Simulation summary

| Crystal | Symmetry | Functional | 5d-projected electron count per Ir site in the occupied bands | Band center ε_5d − EF of occupied Ir states [eV] | 4s-projected electron count per Ge site in the occupied bands | Band center ε_4s − EF of occupied Ge states [eV] | 4p-projected electron count per Ge site in the occupied bands | Band center ε_4p − EF of occupied Ge states [eV] |
|---|---|---|---|---|---|---|---|---|
| LaRhIrGe2 | P4/nmm | r²SCAN | 8.1 | -2.89 | 1.4 | -9.21 | 2.7 | -3.66 |